Simulation summary

1. Sr2AgGa [Amm2]: HSE06 E_f -0.30 eV atom⁻¹
2. ZrCr5Ga2 [P-4m2]: PBEsol E_f 0.03 eV atom⁻¹
3. SrAgGa2Sn [Imm2]: LDA E_f -0.42 eV atom⁻¹
4. HfZrCTe [P-6m2]: PET-OMAD-S (machine-learned potential) E_f -0.99 eV atom⁻¹
5. ordered RbCl0.25Br0.75 [Pm-3m]: vdW-DF2 E_f -2.11 eV atom⁻¹
6. LaMgAg [I4/mmm]: r2SCAN E_f -0.20 eV atom⁻¹
7. LiIrS2 [P-3m1]: HSE06 E_f -0.92 eV atom⁻¹
8. Mg2Cd2Zn2SO5 [C2]: r2SCAN E_f -1.66 eV atom⁻¹
9. SnGeTiO6 [P312]: SOGGA11 E_f -1.70 eV atom⁻¹
10. ordered Sn0.5GeSi1.5N4 [R-3m]: vdW-DF3-opt1 E_f -0.61 eV atom⁻¹
11. CaHe2TiF6 [Fm-3m]: r2SCAN E_f -3.13 eV atom⁻¹
12. CuZnGaSe3 [Cm]: HSE06 E_f -0.70 eV atom⁻¹
13. Cs2AcLaSe4 [P2/m]: SCAN+rVV10 E_f -2.05 eV atom⁻¹
14. Ca2MnO3 [P-3m1]: RPA@r²SCAN E_f -2.81 eV atom⁻¹
15. ordered InP0.25As0.75 [Pm]: PET-OMAD-S (machine-learned potential) E_f -0.19 eV atom⁻¹
16. Al3BN2P2 [P-4m2]: BEEF-vdW E_f -0.75 eV atom⁻¹